Computed values

lithium cobalt fluoride LiCoF4 (space group Cmmm, no. 65) by hybrid DFT (HSE06) (remark: not the ground state) → net spin moment 0.0 Bohr magnetons per atom
MgCdSSe (space group R3m, no. 160), +1.5% [0001] uniaxial strain by DFT (r2SCAN) → strain energy 1.240 meV per atom, uniaxial stress σ (positive in tension) 1.039 GPa
Ti3Cu5 (space group P4/mmm) by SevenNet-l3i5 (machine-learned potential) → cell volume per atom 14 Å3/atom
ZrIr7 intermetallic (space group Fm-3m, no. 225), -1% [110] uniaxial strain by DFT-PBEsol → cell volume per atom 15 Å3/atom
nickel silver oxide NiAg3O6 (space group Cmmm, no. 65) by CHGNet 0.3.0 (machine-learned potential) (remark: doubtful: it relaxed to a cell whose proportions differ from the given one's by over 8%) → Hill-averaged shear modulus GH 31.67 GPa, Young's modulus (Voigt–Reuss–Hill average) 87.17 GPa, Poisson's ratio (Voigt–Reuss–Hill average) 0.376, aggregate compressional wave velocity VP 5.048 km/s, speed of sound (shear waves, polycrystal) 2.250 km/s, ΘD (elastic) 324.0 K
CrFe2Ru intermetallic (space group I-4m2, no. 119) by BEEF-vdW (remark: doubtful) → mean density of states in a window of roughly ±0.2 eV centred on EF 1.336 states/eV per atom, average electron speed at the Fermi level 3.046 10⁵ m/s, spin polarization around the Fermi energy 0.93 %, largest single-site spin moment (m_max) 1.533 μ_B
Ga5Al2P4Sb3 (space group R3m, no. 160), (10-10) plane strained biaxially by -1.2% by PET-OMAD-S (machine-learned potential) → strain energy 2.642 meV per atom, mean biaxial stress (tension positive) -1.480 GPa
Ti3VC3N (space group R3m, no. 160) by optB86b-vdW → mean density of states in a window of roughly ±0.2 eV centred on EF 0.350 states/eV per atom
Mo4Mn5CrCo2 intermetallic (space group C2/m, no. 12) by DFT-PBEsol → cell volume per atom 12 Å3/atom
barium lead telluride Ba2PbTe3 (space group P-3m1, no. 164) by PET-OMat-S (machine-learned potential) → Hill-averaged shear modulus GH 17.13 GPa, Young's modulus (Voigt–Reuss–Hill average) 43.37 GPa, C11 52.07 GPa, C12 16.43 GPa, C13 23.81 GPa, C33 46.04 GPa
LiSeO4 (space group P-1, no. 2) by hybrid DFT (HSE06) → calculated band gap 5.1 eV
indium telluride InTe, atomically thin sheet by revTPSS → conduction band minimum below the vacuum level 3.8 eV